DFT results

Q: What does vdW-DF3-opt1 give for WInScO₆ [P3̄1c, no. 163]?
A: The average electron effective mass is 1.04 m0.

Task: estimate the GFN1-xTB (tight binding) result for GeSi2 [I41/amd] (-2% uniaxial strain along [100]).
Answer: atomic volume 23 Å³/atom

Task: estimate the PBEsol result for SnMgK₂Se₄ [I4̄, no. 82].
Answer: orientationally averaged effective hole mass (harmonic average) 0.676 m0

Q: What does SevenNet-l3i5 (machine-learned potential) give for Al₃NiRu₂ [P4/mmm, no. 123]?
A: The ΔEf is -0.7 eV/atom.

Q: What does r2SCAN give for Nb5Cr [Cmmm] (-3.6% biaxial strain in the (010) plane)?
A: The min. optical phonon freq. at Γ (imag. as negative) is 115.4 cm^-1.

Q: What does r2SCAN give for MnRb₂GeS₄ [I4̄2m, no. 121]?
A: The average electron effective mass is 0.77 m0.

Task: estimate the LDA+U result for VCu₃Se₃Te [R3m, no. 160] (on the lattice of Cu3VS3Te).
Answer: min. optical phonon freq. at Γ (imag. as negative) 61.10 cm^-1

Q: What does rVV10 give for Pt₂Te₂ClF₃ [P1, no. 1]?
A: The computed bandgap energy is 1.3 eV.

Task: estimate the PET-OMat-S+D3(BJ) (machine-learned potential) result for ordered CsLaZn₀.₅Cd₀.₅S₃ [Amm2, no. 38] (remark: without LO-TO splitting).
Answer: ω_max(Γ) 304 cm^-1

Q: What does PBEsol give for Zn₂CdS₃ [P3m1, no. 156] (+1.6% biaxial strain in the (11-20) plane)?
A: The average electron effective mass is 0.14 m0.

Q: What does PBEsol give for Hf3N4 [C2/m] (-1.5% biaxial strain in the (001) plane)?
A: The total energy per atom referenced to zero strain is 7.676 meV/atom and the ⟨σ∥⟩ (tension positive) is -6.452 GPa.

Q: What does HSE06 give for CuPt₂Mo₄Nb [P4̄m2, no. 115]?
A: The DOS within ~0.2 eV of EF is 0.526 states/eV per atom.

Task: estimate the AM05 result for CaNi4GeP2 [P4/mmm].
Answer: atomic volume 14 Å³/atom

Task: estimate the PBEsol result for NiAs-type IrSn [P63/mmc] (+0.5% biaxial strain in the (11-20) plane).
Answer: DOS within ~0.2 eV of EF 0.386 states/eV per atom, Fermi velocity averaged over the Fermi surface 7.878 10⁵ m/s, total energy per atom referenced to zero strain 0.642 meV/atom and ⟨σ∥⟩ (tension positive) 0.993 GPa

Task: estimate the r2SCAN result for WTaCN [Pmm2, no. 25].
Answer: cell parameter a 2.855 angstrom, lattice parameter b 2.932 angstrom, c-axis lattice parameter 5.070 angstrom, mass per unit volume 15.29 g/cc and avg. NN distance rNN 2.210 angstrom

Task: estimate the r2SCAN result for Hf₃BN₂ [Immm, no. 71].
Answer: ΔEf -1.6 eV/atom